Relaxed structures from a DFT study of SiHCl3 adsorbed on Si-terminated tetragonal WSi2(112) precovered with 14.5 Si per nm²

They can include metastable forms and reference structures, such as a clean host or a free molecule. Learned potentials proposed many of the starting structures, and made any amorphous part.

A slab (Cl3HSi79W24), relaxed in rev-vdW-DF2 with the first 48 atoms held:
107
Lattice="12.8777 0 0 -3.2607 9.6582 0 0 0 30" pbc="T T F"
Si 3.079 3.092 6
Si 9.518 3.092 6
Si -0.154 6.311 6
Si 6.285 6.311 6
Si 3.051 9.531 6
Si 9.49 9.531 6
Si 5.51 2.3 6.67
Si 11.949 2.3 6.67
Si 2.276 5.519 6.67
Si 8.715 5.519 6.67
Si -0.957 8.739 6.67
Si 5.482 8.739 6.67
W 1.479 1.485 7.321
W 7.918 1.485 7.321
W 4.685 4.705 7.321
W 11.124 4.705 7.321
W 1.451 7.924 7.321
W 7.89 7.924 7.321
Si 3.887 0.671 7.973
Si 10.326 0.671 7.973
Si 0.654 3.89 7.973
Si 7.093 3.89 7.973
Si 3.86 7.109 7.973
Si 10.299 7.109 7.973
Si 3.085 3.098 8.643
Si 9.524 3.098 8.643
Si -0.148 6.317 8.643
Si 6.29 6.317 8.643
Si 3.057 9.537 8.643
Si 9.496 9.537 8.643
W 5.493 2.283 9.294
W 11.932 2.283 9.294
W 2.26 5.503 9.294
W 8.699 5.503 9.294
W -0.973 8.722 9.294
W 5.465 8.722 9.294
Si 1.462 1.468 9.946
Si 7.901 1.468 9.946
Si 4.668 4.688 9.946
Si 11.107 4.688 9.946
Si 1.435 7.907 9.946
Si 7.874 7.907 9.946
Si 3.893 0.676 10.616
Si 10.332 0.676 10.616
Si 0.66 3.896 10.616
Si 7.099 3.896 10.616
Si 3.866 7.115 10.616
Si 10.304 7.115 10.616
W 3.084 3.093 11.335
W 9.518 3.091 11.271
W -0.171 6.319 11.287
W 6.29 6.316 11.325
W 3.049 9.517 11.283
W 9.492 9.533 11.255
Si 5.502 2.265 11.881
Si 11.921 2.29 11.908
Si 2.257 5.497 11.934
Si 8.709 5.513 11.896
Si -1.009 8.723 11.916
Si 5.471 8.717 11.906
Si 1.454 1.465 12.621
Si 4.665 4.693 12.648
Si 7.941 8.004 12.551
Si 7.93 1.46 12.661
Si 11.097 4.703 12.666
Si 1.422 7.936 12.669
W 3.904 0.691 13.228
W 10.352 0.697 13.244
W 0.638 3.917 13.235
W 7.119 3.866 13.177
W 3.844 7.127 13.272
W 10.289 7.124 13.326
Si -0.242 6.333 13.841
Si 9.536 3.122 13.859
Si 6.286 6.206 13.913
Si 3.033 9.538 13.883
Si 2.958 2.978 13.982
Si -0.492 1.839 14.411
Si 5.447 2.473 14.464
Si 8.656 5.48 14.488
Si 5.394 9.011 14.479
Si -1.232 9.078 14.513
Si 1.977 5.92 14.557
Si 8.616 8.632 14.863
Si -0.618 4.069 15.613
Si 4.687 6.088 15.678
Si 4.608 0.374 15.779
Si 9.556 1.472 15.794
Si 7.653 3.215 15.778
Si 10.739 5.999 15.801
Si 3.289 8.063 16.034
Si 3.871 3.861 16.056
Si 7.057 7.16 16.092
Si 0.127 0.53 16.304
Si 1.586 4.549 16.558
Si -0.668 7.58 16.814
Si 2.375 0.181 16.924
Si 5.561 2.34 16.922
Si 8.547 5.332 16.894
Si 5.432 8.948 16.877
Si 11.5 2.259 17.035
Si 1.532 6.811 17.065
Cl 4.628 5.747 19.315
H 7.324 6.733 19.714
Cl 7.225 3.886 20.279
Si 6.409 5.759 20.339
Cl 6.054 6.288 22.28

A slab (Cl3HSi79W24), relaxed in rev-vdW-DF2 with the first 48 atoms held:
107
Lattice="12.8777 0 0 -3.2607 9.6582 0 0 0 30" pbc="T T F"
Si 3.079 3.092 6
Si 9.518 3.092 6
Si -0.154 6.311 6
Si 6.285 6.311 6
Si 3.051 9.531 6
Si 9.49 9.531 6
Si 5.51 2.3 6.67
Si 11.949 2.3 6.67
Si 2.276 5.519 6.67
Si 8.715 5.519 6.67
Si -0.957 8.739 6.67
Si 5.482 8.739 6.67
W 1.479 1.485 7.321
W 7.918 1.485 7.321
W 4.685 4.705 7.321
W 11.124 4.705 7.321
W 1.451 7.924 7.321
W 7.89 7.924 7.321
Si 3.887 0.671 7.973
Si 10.326 0.671 7.973
Si 0.654 3.89 7.973
Si 7.093 3.89 7.973
Si 3.86 7.109 7.973
Si 10.299 7.109 7.973
Si 3.085 3.098 8.643
Si 9.524 3.098 8.643
Si -0.148 6.317 8.643
Si 6.29 6.317 8.643
Si 3.057 9.537 8.643
Si 9.496 9.537 8.643
W 5.493 2.283 9.294
W 11.932 2.283 9.294
W 2.26 5.503 9.294
W 8.699 5.503 9.294
W -0.973 8.722 9.294
W 5.465 8.722 9.294
Si 1.462 1.468 9.946
Si 7.901 1.468 9.946
Si 4.668 4.688 9.946
Si 11.107 4.688 9.946
Si 1.435 7.907 9.946
Si 7.874 7.907 9.946
Si 3.893 0.676 10.616
Si 10.332 0.676 10.616
Si 0.66 3.896 10.616
Si 7.099 3.896 10.616
Si 3.866 7.115 10.616
Si 10.304 7.115 10.616
W 9.487 9.531 11.237
W 3.085 3.093 11.331
W 9.516 3.084 11.258
W -0.157 6.323 11.275
W 6.28 6.318 11.335
W 3.044 9.515 11.306
Si 5.512 2.258 11.897
Si 11.925 2.278 11.915
Si 2.258 5.501 11.918
Si 8.716 5.508 11.89
Si -1.03 8.748 11.933
Si 5.47 8.713 11.921
Si 1.439 1.463 12.597
Si 4.695 4.712 12.627
Si 11.102 4.679 12.646
Si 7.953 7.995 12.566
Si 7.927 1.461 12.684
Si 1.423 7.932 12.678
W 10.364 0.702 13.232
W 0.649 3.909 13.2
W 7.143 3.875 13.186
W 10.321 7.097 13.245
W 3.87 0.709 13.258
W 3.834 7.117 13.322
Si 9.565 3.119 13.849
Si -0.205 6.25 13.814
Si 6.338 6.227 13.946
Si 3.014 9.521 13.933
Si 2.972 3.073 13.976
Si -0.501 1.836 14.467
Si 5.436 2.586 14.485
Si 8.745 5.5 14.486
Si -0.83 8.563 14.53
Si 5.384 9.06 14.488
Si 2.065 5.703 14.582
Si 8.84 8.759 14.77
Si 2.684 1.246 15.603
Si -0.473 4.119 15.654
Si 4.784 6.012 15.718
Si 9.669 1.469 15.801
Si 7.779 3.297 15.788
Si -2.033 6.093 15.836
Si 4.935 0.456 15.981
Si 7.205 7.251 16.037
Si 3.434 7.931 16.056
Si 3.81 3.849 16.171
Si 0.473 0.531 16.31
Si 1.321 7.005 16.742
Si 1.59 4.715 16.83
Si 5.699 2.521 16.947
Si 8.653 5.398 16.908
Si -0.869 8.04 16.884
Si 5.531 8.957 16.886
Si 11.704 2.215 16.984
Cl 2.744 1.637 19.364
Cl 2.081 9.176 19.546
H -0.677 8.506 20.168
Si 0.238 9.651 20.327
Cl 3.735 0.439 22.306

A slab (Cl3HSi79W24), relaxed in rev-vdW-DF2 with the first 48 atoms held:
107
Lattice="12.8777 0 0 -3.2607 9.6582 0 0 0 30" pbc="T T F"
Si 3.079 3.092 6
Si 9.518 3.092 6
Si -0.154 6.311 6
Si 6.285 6.311 6
Si 3.051 9.531 6
Si 9.49 9.531 6
Si 5.51 2.3 6.67
Si 11.949 2.3 6.67
Si 2.276 5.519 6.67
Si 8.715 5.519 6.67
Si -0.957 8.739 6.67
Si 5.482 8.739 6.67
W 1.479 1.485 7.321
W 7.918 1.485 7.321
W 4.685 4.705 7.321
W 11.124 4.705 7.321
W 1.451 7.924 7.321
W 7.89 7.924 7.321
Si 3.887 0.671 7.973
Si 10.326 0.671 7.973
Si 0.654 3.89 7.973
Si 7.093 3.89 7.973
Si 3.86 7.109 7.973
Si 10.299 7.109 7.973
Si 3.085 3.098 8.643
Si 9.524 3.098 8.643
Si -0.148 6.317 8.643
Si 6.29 6.317 8.643
Si 3.057 9.537 8.643
Si 9.496 9.537 8.643
W 5.493 2.283 9.294
W 11.932 2.283 9.294
W 2.26 5.503 9.294
W 8.699 5.503 9.294
W -0.973 8.722 9.294
W 5.465 8.722 9.294
Si 1.462 1.468 9.946
Si 7.901 1.468 9.946
Si 4.668 4.688 9.946
Si 11.107 4.688 9.946
Si 1.435 7.907 9.946
Si 7.874 7.907 9.946
Si 3.893 0.676 10.616
Si 10.332 0.676 10.616
Si 0.66 3.896 10.616
Si 7.099 3.896 10.616
Si 3.866 7.115 10.616
Si 10.304 7.115 10.616
W 3.087 3.088 11.328
W 9.513 3.094 11.268
W -0.169 6.321 11.29
W 6.293 6.32 11.321
W 3.047 9.52 11.284
W 9.494 9.531 11.258
Si 5.503 2.266 11.887
Si 11.914 2.281 11.907
Si 2.262 5.49 11.915
Si 8.709 5.519 11.897
Si -1.006 8.723 11.923
Si 5.477 8.722 11.908
Si 1.461 1.466 12.63
Si 4.668 4.69 12.642
Si 7.938 8.007 12.56
Si 7.915 1.461 12.679
Si 11.098 4.701 12.666
Si 1.416 7.935 12.694
W 0.638 3.907 13.194
W 7.116 3.878 13.18
W 3.857 7.116 13.228
W 3.914 0.703 13.26
W 10.34 0.699 13.253
W 10.301 7.124 13.324
Si 9.534 3.127 13.851
Si 6.275 6.21 13.915
Si -0.22 6.321 13.859
Si 3.019 9.509 13.888
Si 2.942 3.023 13.999
Si -0.509 1.892 14.417
Si 5.413 2.543 14.475
Si 8.684 5.476 14.49
Si 2.051 5.812 14.46
Si -1.197 9.04 14.518
Si 5.329 9.04 14.484
Si 8.596 8.641 14.861
Si -0.483 4.133 15.653
Si 4.574 6.26 15.658
Si 4.584 0.457 15.846
Si 9.599 1.52 15.799
Si 7.671 3.246 15.775
Si 10.783 5.999 15.81
Si 3.855 3.986 16.108
Si 7.047 7.148 16.079
Si 0.141 0.547 16.255
Si 3.167 8.257 16.374
Si 1.658 4.851 16.602
Si 2.361 0.13 16.913
Si 5.556 2.445 16.932
Si 8.558 5.348 16.894
Si -0.598 7.542 16.869
Si 5.464 8.988 16.863
Si 11.564 2.307 17.028
Si 1.576 6.984 17.572
Cl 1.95 2.93 19.652
Cl 3.982 0.347 20.228
Cl -2.596 9.589 20.382
Si 2.207 1.222 20.752
H 2.231 1.562 22.187

A slab (Cl3HSi79W24), relaxed in rev-vdW-DF2 with the first 48 atoms held:
107
Lattice="12.8777 0 0 -3.2607 9.6582 0 0 0 30" pbc="T T F"
Si 3.079 3.092 6
Si 9.518 3.092 6
Si -0.154 6.311 6
Si 6.285 6.311 6
Si 3.051 9.531 6
Si 9.49 9.531 6
Si 5.51 2.3 6.67
Si 11.949 2.3 6.67
Si 2.276 5.519 6.67
Si 8.715 5.519 6.67
Si -0.957 8.739 6.67
Si 5.482 8.739 6.67
W 1.479 1.485 7.321
W 7.918 1.485 7.321
W 4.685 4.705 7.321
W 11.124 4.705 7.321
W 1.451 7.924 7.321
W 7.89 7.924 7.321
Si 3.887 0.671 7.973
Si 10.326 0.671 7.973
Si 0.654 3.89 7.973
Si 7.093 3.89 7.973
Si 3.86 7.109 7.973
Si 10.299 7.109 7.973
Si 3.085 3.098 8.643
Si 9.524 3.098 8.643
Si -0.148 6.317 8.643
Si 6.29 6.317 8.643
Si 3.057 9.537 8.643
Si 9.496 9.537 8.643
W 5.493 2.283 9.294
W 11.932 2.283 9.294
W 2.26 5.503 9.294
W 8.699 5.503 9.294
W -0.973 8.722 9.294
W 5.465 8.722 9.294
Si 1.462 1.468 9.946
Si 7.901 1.468 9.946
Si 4.668 4.688 9.946
Si 11.107 4.688 9.946
Si 1.435 7.907 9.946
Si 7.874 7.907 9.946
Si 3.893 0.676 10.616
Si 10.332 0.676 10.616
Si 0.66 3.896 10.616
Si 7.099 3.896 10.616
Si 3.866 7.115 10.616
Si 10.304 7.115 10.616
W 9.486 9.532 11.236
W 3.085 3.093 11.332
W 9.516 3.084 11.259
W -0.158 6.323 11.274
W 6.281 6.318 11.335
W 3.044 9.515 11.305
Si 5.512 2.259 11.896
Si 11.926 2.279 11.915
Si 2.258 5.502 11.919
Si 8.715 5.509 11.891
Si -1.031 8.748 11.934
Si 5.47 8.713 11.922
Si 1.438 1.463 12.596
Si 4.695 4.713 12.627
Si 11.101 4.68 12.647
Si 7.953 7.995 12.566
Si 7.927 1.461 12.684
Si 1.423 7.932 12.677
W 10.364 0.702 13.232
W 0.648 3.911 13.201
W 7.142 3.874 13.188
W 10.32 7.097 13.245
W 3.871 0.709 13.253
W 3.834 7.117 13.321
Si 9.564 3.118 13.85
Si -0.206 6.25 13.812
Si 6.338 6.227 13.946
Si 3.014 9.519 13.934
Si 2.972 3.076 13.976
Si -0.503 1.84 14.468
Si 5.436 2.581 14.483
Si 8.746 5.499 14.488
Si -0.822 8.555 14.53
Si 5.384 9.059 14.489
Si 2.063 5.712 14.586
Si 8.834 8.755 14.77
Si 2.672 1.238 15.58
Si -0.475 4.119 15.656
Si 4.782 6.017 15.716
Si 9.669 1.469 15.803
Si 7.778 3.297 15.791
Si -2.033 6.097 15.841
Si 4.926 0.452 15.977
Si 7.204 7.251 16.038
Si 3.434 7.936 16.067
Si 3.811 3.855 16.166
Si 0.467 0.527 16.305
Si 1.591 4.715 16.829
Si 1.324 7.008 16.76
Si 5.694 2.518 16.945
Si 8.652 5.4 16.91
Si -0.863 8.048 16.89
Si 5.534 8.958 16.887
Si 11.705 2.215 16.987
H 2.708 1.66 18.251
Si 2.952 1.453 19.695
Cl 4.5 0.132 19.947
Cl 3.444 3.248 20.546
Cl 1.265 0.711 20.572

A slab (Cl3HSi79W24), relaxed in rev-vdW-DF2 with the first 48 atoms held:
107
Lattice="12.8777 0 0 -3.2607 9.6582 0 0 0 30" pbc="T T F"
Si 3.079 3.092 6
Si 9.518 3.092 6
Si -0.154 6.311 6
Si 6.285 6.311 6
Si 3.051 9.531 6
Si 9.49 9.531 6
Si 5.51 2.3 6.67
Si 11.949 2.3 6.67
Si 2.276 5.519 6.67
Si 8.715 5.519 6.67
Si -0.957 8.739 6.67
Si 5.482 8.739 6.67
W 1.479 1.485 7.321
W 7.918 1.485 7.321
W 4.685 4.705 7.321
W 11.124 4.705 7.321
W 1.451 7.924 7.321
W 7.89 7.924 7.321
Si 3.887 0.671 7.973
Si 10.326 0.671 7.973
Si 0.654 3.89 7.973
Si 7.093 3.89 7.973
Si 3.86 7.109 7.973
Si 10.299 7.109 7.973
Si 3.085 3.098 8.643
Si 9.524 3.098 8.643
Si -0.148 6.317 8.643
Si 6.29 6.317 8.643
Si 3.057 9.537 8.643
Si 9.496 9.537 8.643
W 5.493 2.283 9.294
W 11.932 2.283 9.294
W 2.26 5.503 9.294
W 8.699 5.503 9.294
W -0.973 8.722 9.294
W 5.465 8.722 9.294
Si 1.462 1.468 9.946
Si 7.901 1.468 9.946
Si 4.668 4.688 9.946
Si 11.107 4.688 9.946
Si 1.435 7.907 9.946
Si 7.874 7.907 9.946
Si 3.893 0.676 10.616
Si 10.332 0.676 10.616
Si 0.66 3.896 10.616
Si 7.099 3.896 10.616
Si 3.866 7.115 10.616
Si 10.304 7.115 10.616
W 3.084 3.094 11.334
W 9.518 3.091 11.271
W -0.171 6.319 11.289
W 6.29 6.316 11.325
W 3.049 9.517 11.284
W 9.492 9.533 11.255
Si 5.503 2.265 11.879
Si 11.92 2.291 11.907
Si 2.257 5.498 11.934
Si 8.709 5.513 11.898
Si -1.011 8.723 11.918
Si 5.471 8.717 11.906
Si 1.455 1.466 12.619
Si 4.665 4.692 12.646
Si 7.941 8.004 12.551
Si 7.93 1.46 12.659
Si 11.096 4.704 12.666
Si 1.421 7.936 12.669
W 3.905 0.692 13.227
W 10.352 0.696 13.245
W 0.638 3.919 13.236
W 7.119 3.865 13.173
W 3.843 7.127 13.273
W 10.287 7.122 13.326
Si -0.243 6.335 13.847
Si 9.537 3.121 13.859
Si 6.282 6.203 13.916
Si 3.03 9.54 13.884
Si 2.957 2.978 13.981
Si -0.49 1.841 14.405
Si 5.445 2.478 14.461
Si 8.648 5.478 14.489
Si 5.393 9.011 14.48
Si -1.216 9.07 14.515
Si 1.981 5.916 14.558
Si 8.616 8.626 14.866
Si -0.625 4.066 15.616
Si 4.681 6.091 15.68
Si 4.59 0.378 15.779
Si 9.56 1.47 15.794
Si 7.656 3.212 15.771
Si 10.723 5.99 15.802
Si 3.279 8.072 16.035
Si 3.865 3.863 16.058
Si 7.055 7.154 16.096
Si 0.136 0.53 16.286
Si 1.581 4.549 16.56
Si -0.659 7.569 16.77
Si 2.373 0.164 16.939
Si 5.559 2.341 16.917
Si 8.534 5.324 16.903
Si 5.428 8.947 16.876
Si 11.506 2.25 17.041
Si 1.54 6.81 17.085
Cl 9.165 8.187 19.466
Cl -1.435 5.727 19.651
Si -2.19 7.395 20.579
Cl -0.699 8.778 20.794
H 10.174 7.011 21.907
